Pt3Ga2Al4 (P-3m1)
functional: r2SCAN
contrast of the reflectance between polarisations at 532 nm: 2 points

CaN4 (Pnma), wavelength: 532, thickness: 10
functional: PBEsol
contrast of the reflectance between polarisations at 532 nm: 11 points